formula & space group & theory & remark & result & experiment \\
\hline
alpha-FeSO4 & - & DFT-HSE06 & - & largest site-resolved magnetic moment 3.45 μ_B; net magnetization 0.00 T; E(lowest non-FM order) − E(FM) -5 meV per magnetic atom & ordered moment = 4.1 μB (CrVO4 type, for Fe) \\
VReBr6 & R-3 & r²SCAN+U & - & largest site-resolved magnetic moment 2.55 μ_B; net magnetization 0.00 T; E(lowest non-FM order) − E(FM) -23.6 meV per magnetic atom & - \\
Mg8Mn3O11 & R-3m, No. 166 & r²SCAN+U & - & largest site-resolved magnetic moment 4.24 μ_B; net magnetization 0.00 T; E(lowest non-FM order) − E(FM) -48 meV per magnetic atom & - \\
Pb3W2Tc2O13 & Fmm2 & r²SCAN+U & - & largest site-resolved magnetic moment 1.36 μ_B; net magnetization 0.00 T; absolute value of the spin polarization at EF 0.0 %; E(lowest non-FM order) − E(FM) -333 meV per magnetic atom & - \\
LuFeC2 & Amm2, No. 38 & DFT-r2SCAN & - & largest site-resolved magnetic moment 1.69 μ_B; net magnetization 0.43 T; absolute value of the spin polarization at EF 54 %; E(lowest non-FM order) − E(FM) 4 meV per magnetic atom & - \\
GdAgSn2 & P4/mmm & DFT-r2SCAN & - & largest site-resolved magnetic moment 7.21 μ_B; net magnetization 0.00 T; absolute value of the spin polarization at EF 0.0 %; E(lowest non-FM order) − E(FM) -40 meV per magnetic atom & - \\
Na2CoSiO4 & Pc & DFT-r2SCAN & the magnetic order is undecided & largest site-resolved magnetic moment 2.43 μ_B; net magnetization 0.00 T; E(lowest non-FM order) − E(FM) 0.0 meV per magnetic atom & Na2CoSiO4 (phase not stated): ordered moment = 2.7 μB (for Co, 1.2 K) \\
Fe3PdC & Pm-3m, No. 221 & DFT-r2SCAN & - & largest site-resolved magnetic moment 2.69 μ_B; net magnetization 1.76 T; absolute value of the spin polarization at EF 63 %; E(lowest non-FM order) − E(FM) 30 meV per magnetic atom & - \\
Co5S4Br2 & Pm, No. 6 & r²SCAN+rVV10 & - & largest site-resolved magnetic moment 2.25 μ_B; net magnetization 0.15 T; absolute value of the spin polarization at EF 32 % & - \\
UNiAl & P-62m, No. 189 & DFT-r2SCAN & - & largest site-resolved magnetic moment 1.95 μ_B; net magnetization 0.00 T; absolute value of the spin polarization at EF 0.0 %; E(lowest non-FM order) − E(FM) -9 meV per magnetic atom & - \\
NiMoN2 & P63/mmc, No. 194 & DFT-r2SCAN & - & largest site-resolved magnetic moment 1.35 μ_B; absolute value of the spin polarization at EF 0.0 %; E(lowest non-FM order) − E(FM) -110.3 meV per magnetic atom & - \\
Mn6BeB2H & Fmmm, No. 69 & DFT-r2SCAN & - & largest site-resolved magnetic moment 2.77 μ_B; net magnetization 0.00 T; absolute value of the spin polarization at EF 0.0 % & - \\
Mn4AsTe3 & P-6m2 & DFT-r2SCAN & - & largest site-resolved magnetic moment 4.30 μ_B; net magnetization 0.00 T; absolute value of the spin polarization at EF 0.0 %; E(lowest non-FM order) − E(FM) -87 meV per magnetic atom & - \\
MnPa2O6 & Immm & r²SCAN+U & - & largest site-resolved magnetic moment 4.43 μ_B; net magnetization 0.00 T; E(lowest non-FM order) − E(FM) -3 meV per magnetic atom & - \\
Li2CoO2 & P-3m1, No. 164 & DFT-r2SCAN & - & largest site-resolved magnetic moment 2.58 μ_B; net magnetization 0.00 T; E(lowest non-FM order) − E(FM) -1 meV per magnetic atom & - \\
W2Mn4BeB2 & I4/mcm, No. 140 & DFT-r2SCAN & - & largest site-resolved magnetic moment 2.75 μ_B; net magnetization 0.00 T; absolute value of the spin polarization at EF 0.0 %; E(lowest non-FM order) − E(FM) -127.5 meV per magnetic atom & - \\